Calculated properties

ordered Ga0.5Al0.5N (P3m1, no. 156), at 2.5 GPa
functional: DFT (PBEsol)
change in volume: -1.233 %

cesium silver bismuth fluoride (Cs2AgBiF6) (Fm-3m, no. 225)
functional: AM05
electron effective mass: 0.70 m_e

AsCuSe2 (P-4m2, no. 115)
functional: DFT (PBEsol)
density: 5.511 g/cm³
mean distance to the nearest neighbour: 2.459 Å
lattice constant a: 4.395 Å
lattice constant c: 4.625 Å
shortest distance from Cu to another atom: 2.433 Å

Pb2HfTiO6 (Pmm2), +1.6% biaxial strain in the (001) plane
functional: r2SCANh
remark: doubtful: the step to a band edge, which was taken from another method's bands, may not hold here
computed band gap: 3.5 eV

alpha-Cl2Mg
functional: DFT (LDA)
elastic constant C33: 34.34 GPa
elastic constant C44: 8.21 GPa
Poisson's ratio (Hill average): 0.274

C3Si (Pmm2, no. 25), at 4 GPa
functional: PBE+D3
density of states within about 0.2 eV of the Fermi level: 0.054 states/eV per atom

ScAlN2 (P4/mmm), +3% biaxial strain in the (100) plane
functional: PW91
electron effective mass: 0.24 m_e

SeSiSr3 (P3m1, no. 156), at 1 GPa
functional: GLLB-SC
remark: doubtful
hole mass (harmonic mean over directions): 0.700 m_e

Pb2WTeO8 (I-4), on the lattice of Ba2WTeO8
functional: DFT (PBEsol)
electron effective mass: 1.34 m_e

zirconium tungsten nitride (ZrWN2) (R-3m, no. 166), on the lattice of ZrTiN2
functional: SCAN
density of states within about 0.2 eV of the Fermi level: 0.423 states/eV per atom
mean Fermi velocity: 6.629 10⁵ m/s

GeMgO3 (C2/m, no. 12), +1.5% uniaxial strain along [100]
functional: DFT (PBE)
hole mass (harmonic mean over directions): 3.084 m_e
energy relative to the unstrained cell: 0.833 meV/atom
uniaxial stress, positive in tension: 1.547 GPa

barium lead titanium oxide (Ba4PbTi5O15) (P4/mmm, no. 123), +1.5% biaxial strain in the (001) plane
functional: DFT (PBE)
computed smallest direct gap: 1.884 eV

potassium iron zirconium fluoride (K2Fe3ZrF12) (R-3m, no. 166)
functional: PBE+U
lattice constant a: 7.454 Å
lattice constant c: 19.92 Å

calcium iron arsenide (Ca5Fe2As6) (Pbam, no. 55)
functional: DFT (PBE)
formation energy: -0.8 eV/atom

calcium zinc oxide (Ca5ZnO6) (P-6m2, no. 187), -1.5% biaxial strain in the (0001) plane
functional: DFT (r2SCAN)
electron effective mass: 0.50 m_e

W3Ru8Al (R3m)
functional: SevenNet-0 (machine-learned potential)
lowest optical phonon at the zone centre (negative if imaginary): -73.66 cm⁻¹

ordered Zn0.75Hg0.25Se (Pm, no. 6), -1.5% biaxial strain in the (010) plane, other dimensions held
functional: Stillinger-Weber (force field)
energy relative to the unstrained cell: 5.031 meV/atom
mean in-plane stress, positive in tension: -2.308 GPa

SiO2 (P212121)
functional: DFT (PBEsol)
computed band gap: 5.6 eV
lab value: SiO2 (phase not stated): band gap = 9.0 eV (300 K)

lanthanum hafnium zirconium oxide (La4HfZr2O12) (R-3, no. 148), +2% uniaxial strain along [11-20]
functional: DFT (PBEsol)
volume: 14 Å³/atom

calcium lead zirconium oxide (CaPbZr2O6) (Amm2, no. 38)
functional: HSEsol
computed band gap: 4.3 eV

MgBi intermetallic (P-6m2, no. 187), -2% biaxial strain in the (0001) plane
functional: DFT (LDA)
volume: 26 Å³/atom

niobium molybdenum selenide (NbMo3Se8) (Pmm2, no. 25), -3% uniaxial strain along [001]
functional: r2SCAN+D3(BJ)
volume: 20 Å³/atom

scandium oxide (Sc2O3) (R-3c, no. 167), -1% uniaxial strain along [1-100]
functional: PET-OMat-S (machine-learned potential)
lowest optical phonon at the zone centre (negative if imaginary): 190.1 cm⁻¹

indium gallium aluminum arsenide (In2Ga3AlAs6) (P3m1, no. 156)
functional: SevenNet-0 (machine-learned potential)
volume: 26 Å³/atom

potassium sodium silver oxide (KNa2AgO2) (I4mm, no. 107)
functional: PBE+D3
formation energy: -1.1 eV/atom

Al2SbAs (P-4m2)
functional: HSE06@PBE
computed band gap: 1.3 eV

Cu3Au-type Pt3Sc
functional: PET-OMat-S (machine-learned potential)
lowest optical phonon at the zone centre (negative if imaginary): 116.5 cm⁻¹

lead titanium tantalum selenide (PbTiTa2Se8) (Cm, no. 8), +2.4% biaxial strain in the (001) plane, other dimensions held
functional: DFT (PBEsol)
energy relative to the unstrained cell: 10.77 meV/atom
mean in-plane stress, positive in tension: 2.721 GPa

Ag3In intermetallic (P-6m2, no. 187)
functional: DFT (PBE)
elastic constant C13: 57.16 GPa
elastic constant C33: 117.0 GPa
elastic constant C44: 23.77 GPa
Poisson's ratio (Hill average): 0.375
longitudinal speed of sound in a polycrystal: 3.238 km/s
transverse speed of sound in a polycrystal: 1.447 km/s

Pd3Nb2S8 (Pbam)
functional: DFT (r2SCAN)
volume: 21 Å³/atom

Ge2Si3 (R3m), +2.4% biaxial strain in the (0001) plane
functional: DFT (PBEsol)
computed band gap: 0.3 eV

strontium hafnium zirconium oxide (Sr2HfZrO6) (Pmna, no. 53)
functional: MACE-MPA-0 (machine-learned potential)
volume: 14 Å³/atom